Simulation summary

When Al on Si's site next to Au on Si's site in diamond cubic Si (Fd-3m) (charge -1, spin 1/2, about Cs symmetry, nucleus: Si with 4 Si at 2.36 Å, 3.82 Å from the atom with the most spin, mean of 2 alike) is calculated with HSE06 (remark: the isotropic part lacks core polarization), the isotropic part of the ²⁹Si hyperfine tensor is -23.2 MHz and the anisotropic HF interaction constant b for ²⁹Si (defined by A∥ = a + 2b) is -4.18 MHz.